Calculated properties

an isolated pair of neutral Mg and Ru atoms, lowest electronic state found, the interaction energy over the bare nuclei's repulsion / scalar-relativistic r2SCAN (remark: not checked against measurements) / screening function of the repulsive pair potential at 0.5 Å: 0.0675 / screening function of the repulsive pair potential at 0.6 Å: 0.0453 / screening function of the repulsive pair potential at 0.7 Å: 0.0319 / screening function of the repulsive pair potential at 0.8 Å: 0.0232 / screening function of the repulsive pair potential at 0.9 Å: 0.0168 / screening function of the repulsive pair potential at 1 Å: 0.0120
pair of neutral Ne and Lu atoms in vacuum, lowest electronic state found, the interaction energy over the bare nuclei's repulsion / scalar-relativistic r2SCAN (remark: not checked against measurements) / screening function of the repulsive pair potential at 2 Å: 0.000216 / screening function of the repulsive pair potential at 2.2 Å: 0.000129 / screening function of the repulsive pair potential at 2.4 Å: 8.5e-05 / screening function of the repulsive pair potential at 2.6 Å: 5.45e-05 / screening function of the repulsive pair potential at 2.8 Å: 3.51e-05 / screening function of the repulsive pair potential at 3 Å: 2.19e-05
pair of neutral P and Zn atoms in vacuum, lowest electronic state found, the interaction energy over the bare nuclei's repulsion / scalar-relativistic r2SCAN (remark: not checked against measurements) / screening function of the repulsive pair potential at 1.1 Å: 0.00694 / screening function of the repulsive pair potential at 1.2 Å: 0.00497 / screening function of the repulsive pair potential at 1.3 Å: 0.00351 / screening function of the repulsive pair potential at 1.4 Å: 0.00241 / screening function of the repulsive pair potential at 1.5 Å: 0.00159 / screening function of the repulsive pair potential at 1.6 Å: 0.000989
an isolated pair of neutral La and Ir atoms, lowest electronic state found, the interaction energy over the bare nuclei's repulsion / scalar-relativistic r2SCAN (remark: not checked against measurements; r2SCAN's free La atom has a configuration that isn't the lowest in ωB97M-V; lacks spin-orbit coupling, which matters here) / screening function of the repulsive pair potential at 1.1 Å: 0.00338 / screening function of the repulsive pair potential at 1.2 Å: 0.00223 / screening function of the repulsive pair potential at 1.3 Å: 0.00144 / screening function of the repulsive pair potential at 1.4 Å: 0.000892 / screening function of the repulsive pair potential at 1.5 Å: 0.000509 / screening function of the repulsive pair potential at 1.6 Å: 0.000242
pair of neutral Se and Xe atoms in vacuum, lowest electronic state found, the interaction energy over the bare nuclei's repulsion / scalar-relativistic r2SCAN (remark: not checked against measurements) / screening function of the repulsive pair potential at 2.2 Å: 0.000141 / screening function of the repulsive pair potential at 2.4 Å: 7.93e-05 / screening function of the repulsive pair potential at 2.6 Å: 7.12e-05 / screening function of the repulsive pair potential at 2.8 Å: 4.57e-05 / screening function of the repulsive pair potential at 3 Å: 2.01e-05 / screening function of the repulsive pair potential at 3.25 Å: 4.55e-06
an isolated pair of neutral Hg and Bi atoms, lowest electronic state found, the interaction energy over the bare nuclei's repulsion / scalar-relativistic r2SCAN (remark: not checked against measurements; lacks spin-orbit coupling, which matters here) / screening function of the repulsive pair potential at 1.2 Å: 0.00226 / screening function of the repulsive pair potential at 1.3 Å: 0.00161 / screening function of the repulsive pair potential at 1.4 Å: 0.00113 / screening function of the repulsive pair potential at 1.5 Å: 0.000794 / screening function of the repulsive pair potential at 1.6 Å: 0.000556 / screening function of the repulsive pair potential at 1.8 Å: 0.000270
an isolated pair of neutral Ni and Sr atoms, lowest electronic state found, the interaction energy over the bare nuclei's repulsion / scalar-relativistic r2SCAN (remark: not checked against measurements) / screening function of the repulsive pair potential at 2 Å: -0.000161
isolated Pd⁰–Pd⁰ atom pair, lowest electronic state found, the interaction energy over the bare nuclei's repulsion / scalar-relativistic r2SCAN (remark: not checked against measurements) / screening function of the repulsive pair potential at 1.4 Å: 0.00159 / screening function of the repulsive pair potential at 1.5 Å: 0.00105 / screening function of the repulsive pair potential at 1.6 Å: 0.000664 / screening function of the repulsive pair potential at 1.8 Å: 0.000218 / screening function of the repulsive pair potential at 2 Å: 1.2e-05 / screening function of the repulsive pair potential at 2.2 Å: -7.91e-05
an isolated pair of neutral Y and Os atoms, lowest electronic state found, the interaction energy over the bare nuclei's repulsion / scalar-relativistic r2SCAN (remark: not checked against measurements; lacks spin-orbit coupling, which matters here) / screening function of the repulsive pair potential at 1.1 Å: 0.00349 / screening function of the repulsive pair potential at 1.2 Å: 0.00229 / screening function of the repulsive pair potential at 1.3 Å: 0.00146 / screening function of the repulsive pair potential at 1.4 Å: 0.000886 / screening function of the repulsive pair potential at 1.5 Å: 0.000490 / screening function of the repulsive pair potential at 1.6 Å: 0.000223
an isolated pair of neutral Al and Mo atoms, lowest electronic state found, the interaction energy over the bare nuclei's repulsion / scalar-relativistic r2SCAN (remark: not checked against measurements) / screening function of the repulsive pair potential at 1.1 Å: 0.00933 / screening function of the repulsive pair potential at 1.2 Å: 0.00661 / screening function of the repulsive pair potential at 1.3 Å: 0.00461 / screening function of the repulsive pair potential at 1.4 Å: 0.00320 / screening function of the repulsive pair potential at 1.5 Å: 0.00219 / screening function of the repulsive pair potential at 1.6 Å: 0.00147
an isolated pair of neutral Sr and I atoms, lowest electronic state found, the interaction energy over the bare nuclei's repulsion / scalar-relativistic r2SCAN (remark: not checked against measurements) / screening function of the repulsive pair potential at 0.35 Å: 0.0964 / screening function of the repulsive pair potential at 0.4 Å: 0.0758 / screening function of the repulsive pair potential at 0.45 Å: 0.0607 / screening function of the repulsive pair potential at 0.5 Å: 0.0499 / screening function of the repulsive pair potential at 0.6 Å: 0.0350 / screening function of the repulsive pair potential at 0.7 Å: 0.0244
pair of neutral Cd and Ba atoms in vacuum, lowest electronic state found, the interaction energy over the bare nuclei's repulsion / scalar-relativistic r2SCAN (remark: not checked against measurements) / screening function of the repulsive pair potential at 0.8 Å: 0.0153 / screening function of the repulsive pair potential at 0.9 Å: 0.0108 / screening function of the repulsive pair potential at 1 Å: 0.00760 / screening function of the repulsive pair potential at 1.1 Å: 0.00536 / screening function of the repulsive pair potential at 1.2 Å: 0.00384 / screening function of the repulsive pair potential at 1.3 Å: 0.00279
pair of neutral Fe and Hg atoms in vacuum, lowest electronic state found, the interaction energy over the bare nuclei's repulsion / scalar-relativistic r2SCAN (remark: not checked against measurements) / screening function of the repulsive pair potential at 1.4 Å: 0.00154 / screening function of the repulsive pair potential at 1.5 Å: 0.00109 / screening function of the repulsive pair potential at 1.6 Å: 0.000760 / screening function of the repulsive pair potential at 1.8 Å: 0.000346 / screening function of the repulsive pair potential at 2 Å: 0.000136 / screening function of the repulsive pair potential at 2.2 Å: 3.55e-05
an isolated pair of neutral Sr and Cd atoms, lowest electronic state found, the interaction energy over the bare nuclei's repulsion / scalar-relativistic r2SCAN (remark: not checked against measurements) / screening function of the repulsive pair potential at 2.2 Å: 0.000302 / screening function of the repulsive pair potential at 2.4 Å: 0.000190 / screening function of the repulsive pair potential at 2.6 Å: 0.000124 / screening function of the repulsive pair potential at 2.8 Å: 7.21e-05 / screening function of the repulsive pair potential at 3 Å: 3.23e-05 / screening function of the repulsive pair potential at 3.25 Å: 2.62e-06
pair of neutral Te and Bi atoms in vacuum, lowest electronic state found, the interaction energy over the bare nuclei's repulsion / scalar-relativistic r2SCAN (remark: not checked against measurements; lacks spin-orbit coupling, which matters here) / screening function of the repulsive pair potential at 2 Å: 0.000131 / screening function of the repulsive pair potential at 2.2 Å: -9.24e-06 / screening function of the repulsive pair potential at 2.4 Å: -7.86e-05
an isolated pair of neutral K and Hf atoms, lowest electronic state found, the interaction energy over the bare nuclei's repulsion / scalar-relativistic r2SCAN (remark: not checked against measurements; lacks spin-orbit coupling, which matters here) / screening function of the repulsive pair potential at 1.6 Å: 0.00114 / screening function of the repulsive pair potential at 1.8 Å: 0.000613 / screening function of the repulsive pair potential at 2 Å: 0.000329 / screening function of the repulsive pair potential at 2.2 Å: 0.000175 / screening function of the repulsive pair potential at 2.4 Å: 8.23e-05 / screening function of the repulsive pair potential at 2.6 Å: 2.14e-05
pair of neutral B and Cu atoms in vacuum, lowest electronic state found, the interaction energy over the bare nuclei's repulsion / scalar-relativistic r2SCAN (remark: not checked against measurements) / screening function of the repulsive pair potential at 1.4 Å: 9.42e-05 / screening function of the repulsive pair potential at 1.5 Å: -0.000897 / screening function of the repulsive pair potential at 1.6 Å: -0.00160
pair of neutral Ne and I atoms in vacuum, lowest electronic state found, the interaction energy over the bare nuclei's repulsion / scalar-relativistic r2SCAN (remark: not checked against measurements) / screening function of the repulsive pair potential at 1.8 Å: 0.00100 / screening function of the repulsive pair potential at 2 Å: 0.000555 / screening function of the repulsive pair potential at 2.2 Å: 0.000295 / screening function of the repulsive pair potential at 2.4 Å: 0.000148 / screening function of the repulsive pair potential at 2.6 Å: 6.94e-05 / screening function of the repulsive pair potential at 2.8 Å: 2.83e-05
an isolated pair of neutral Li and Cr atoms, lowest electronic state found, the interaction energy over the bare nuclei's repulsion / scalar-relativistic r2SCAN (remark: not checked against measurements) / screening function of the repulsive pair potential at 0.3 Å: 0.203 / screening function of the repulsive pair potential at 0.35 Å: 0.162 / screening function of the repulsive pair potential at 0.4 Å: 0.130 / screening function of the repulsive pair potential at 0.45 Å: 0.107 / screening function of the repulsive pair potential at 0.5 Å: 0.0892 / screening function of the repulsive pair potential at 0.6 Å: 0.0641
an isolated pair of neutral He and Hf atoms, lowest electronic state found, the interaction energy over the bare nuclei's repulsion / scalar-relativistic r2SCAN (remark: not checked against measurements; lacks spin-orbit coupling, which matters here) / screening function of the repulsive pair potential at 2 Å: 0.000470 / screening function of the repulsive pair potential at 2.2 Å: 0.000364 / screening function of the repulsive pair potential at 2.4 Å: 0.000299 / screening function of the repulsive pair potential at 2.6 Å: 0.000249 / screening function of the repulsive pair potential at 2.8 Å: 0.000210 / screening function of the repulsive pair potential at 3 Å: 0.000178
pair of neutral C and Br atoms in vacuum, lowest electronic state found, the interaction energy over the bare nuclei's repulsion / scalar-relativistic r2SCAN (remark: not checked against measurements) / screening function of the repulsive pair potential at 0.4 Å: 0.116 / screening function of the repulsive pair potential at 0.45 Å: 0.0936 / screening function of the repulsive pair potential at 0.5 Å: 0.0766 / screening function of the repulsive pair potential at 0.6 Å: 0.0531 / screening function of the repulsive pair potential at 0.7 Å: 0.0382 / screening function of the repulsive pair potential at 0.8 Å: 0.0274
pair of neutral Ca and As atoms in vacuum, lowest electronic state found, the interaction energy over the bare nuclei's repulsion / scalar-relativistic r2SCAN (remark: not checked against measurements) / screening function of the repulsive pair potential at 0.2 Å: 0.253 / screening function of the repulsive pair potential at 0.25 Å: 0.192 / screening function of the repulsive pair potential at 0.3 Å: 0.150 / screening function of the repulsive pair potential at 0.35 Å: 0.120 / screening function of the repulsive pair potential at 0.4 Å: 0.0985 / screening function of the repulsive pair potential at 0.45 Å: 0.0801
pair of neutral Cr and Ge atoms in vacuum, lowest electronic state found, the interaction energy over the bare nuclei's repulsion / scalar-relativistic r2SCAN (remark: not checked against measurements) / screening function of the repulsive pair potential at 1.2 Å: 0.00432 / screening function of the repulsive pair potential at 1.3 Å: 0.00290 / screening function of the repulsive pair potential at 1.4 Å: 0.00192 / screening function of the repulsive pair potential at 1.5 Å: 0.00124 / screening function of the repulsive pair potential at 1.6 Å: 0.000751 / screening function of the repulsive pair potential at 1.8 Å: 0.000160
pair of neutral Mn and As atoms in vacuum, lowest electronic state found, the interaction energy over the bare nuclei's repulsion / scalar-relativistic r2SCAN (remark: not checked against measurements) / screening function of the repulsive pair potential at 2 Å: -0.000225 / screening function of the repulsive pair potential at 2.2 Å: -0.000331
pair of neutral Ar and La atoms in vacuum, lowest electronic state found, the interaction energy over the bare nuclei's repulsion / scalar-relativistic r2SCAN (remark: not checked against measurements; r2SCAN's free La atom has a configuration that isn't the lowest in CCSD(T)) / screening function of the repulsive pair potential at 1 Å: 0.0121 / screening function of the repulsive pair potential at 1.1 Å: 0.00911 / screening function of the repulsive pair potential at 1.2 Å: 0.00685 / screening function of the repulsive pair potential at 1.3 Å: 0.00518 / screening function of the repulsive pair potential at 1.4 Å: 0.00393 / screening function of the repulsive pair potential at 1.5 Å: 0.00300
pair of neutral Sb and Bi atoms in vacuum, lowest electronic state found, the interaction energy over the bare nuclei's repulsion / scalar-relativistic r2SCAN (remark: not checked against measurements; lacks spin-orbit coupling, which matters here) / screening function of the repulsive pair potential at 2 Å: 9.97e-05 / screening function of the repulsive pair potential at 2.2 Å: -2.78e-05 / screening function of the repulsive pair potential at 2.4 Å: -8.68e-05
pair of neutral Li and Hf atoms in vacuum, lowest electronic state found, the interaction energy over the bare nuclei's repulsion / scalar-relativistic r2SCAN (remark: not checked against measurements; lacks spin-orbit coupling, which matters here) / screening function of the repulsive pair potential at 1.3 Å: 0.00377 / screening function of the repulsive pair potential at 1.4 Å: 0.00278 / screening function of the repulsive pair potential at 1.5 Å: 0.00209 / screening function of the repulsive pair potential at 1.6 Å: 0.00159 / screening function of the repulsive pair potential at 1.8 Å: 0.000858 / screening function of the repulsive pair potential at 2 Å: 0.000308
pair of neutral Zr and In atoms in vacuum, lowest electronic state found, the interaction energy over the bare nuclei's repulsion / scalar-relativistic r2SCAN (remark: not checked against measurements; r2SCAN's free Zr atom has a configuration that isn't the lowest in CCSD(T)) / screening function of the repulsive pair potential at 1.8 Å: 0.000602 / screening function of the repulsive pair potential at 2 Å: 0.000265 / screening function of the repulsive pair potential at 2.2 Å: 4.61e-05 / screening function of the repulsive pair potential at 2.4 Å: -8.11e-05 / screening function of the repulsive pair potential at 2.6 Å: -0.000146
pair of neutral Ni and Y atoms in vacuum, lowest electronic state found, the interaction energy over the bare nuclei's repulsion / scalar-relativistic r2SCAN (remark: not checked against measurements) / screening function of the repulsive pair potential at 0.6 Å: 0.0374 / screening function of the repulsive pair potential at 0.7 Å: 0.0239 / screening function of the repulsive pair potential at 0.8 Å: 0.0152 / screening function of the repulsive pair potential at 0.9 Å: 0.00988 / screening function of the repulsive pair potential at 1 Å: 0.00653 / screening function of the repulsive pair potential at 1.1 Å: 0.00431
pair of neutral S and Hg atoms in vacuum, lowest electronic state found, the interaction energy over the bare nuclei's repulsion / scalar-relativistic r2SCAN (remark: not checked against measurements) / screening function of the repulsive pair potential at 0.3 Å: 0.122 / screening function of the repulsive pair potential at 0.35 Å: 0.0962 / screening function of the repulsive pair potential at 0.4 Å: 0.0765 / screening function of the repulsive pair potential at 0.45 Å: 0.0611 / screening function of the repulsive pair potential at 0.5 Å: 0.0493 / screening function of the repulsive pair potential at 0.6 Å: 0.0333
pair of neutral S and Te atoms in vacuum, lowest electronic state found, the interaction energy over the bare nuclei's repulsion / scalar-relativistic r2SCAN (remark: not checked against measurements) / screening function of the repulsive pair potential at 1.3 Å: 0.00464 / screening function of the repulsive pair potential at 1.4 Å: 0.00315 / screening function of the repulsive pair potential at 1.5 Å: 0.00200 / screening function of the repulsive pair potential at 1.6 Å: 0.00113 / screening function of the repulsive pair potential at 1.8 Å: 2.7e-05 / screening function of the repulsive pair potential at 2 Å: -0.000502
an isolated pair of neutral F and Sr atoms, lowest electronic state found, the interaction energy over the bare nuclei's repulsion / scalar-relativistic r2SCAN (remark: not checked against measurements) / screening function of the repulsive pair potential at 0.45 Å: 0.0879 / screening function of the repulsive pair potential at 0.5 Å: 0.0730 / screening function of the repulsive pair potential at 0.6 Å: 0.0510 / screening function of the repulsive pair potential at 0.7 Å: 0.0346 / screening function of the repulsive pair potential at 0.8 Å: 0.0229 / screening function of the repulsive pair potential at 0.9 Å: 0.0151